First-principles data

Q: What does r2SCAN+rVV10 give for the (11-20) surface plane of WO2F2 [R3c, #161]?
A: The surface energy is 0.47 J/m².

Task: estimate the r²SCAN result for PdK2Se2 [Immm, #71].
Answer: calculated least direct gap 1.53 eV and calculated band gap with spin-orbit coupling 1.02 eV

Task: estimate the r²SCAN result for the (100) surface plane of TiEuO3 [I4/mcm, #140] (remark: on (100), with the saddle 0.59 eV below the gas).
Answer: barrier to splitting gaseous NH3 in r2SCAN 0.00 eV

Q: What does r2SCAN+rVV10 give for ZrBa4As4 [P42/nmc, #137]?
A: The formation energy is -1.36 eV per atom.

Task: estimate the HSE06, as a correction to r2SCAN+rVV10 result for the (0001) surface plane of ReBi3BaNaKO13 [P-3, #147].
Answer: ionisation energy by HSE06 9.39 eV and electron affinity by HSE06 at the most stable face 6.69 eV

Task: estimate the r²SCAN result for the (10-10) surface plane of GaCdPtMg [P-3m1, #164].
Answer: work function 3.90 eV

Task: estimate the r²SCAN result for the (010) surface plane of GaCuBa [C2/m, #12].
Answer: surface energy 0.61 J/m²

Task: estimate the r²SCAN result for the (001) surface of CsKLa2Th2Ti2O12 [Pmma].
Answer: surface energy 0.06 J/m²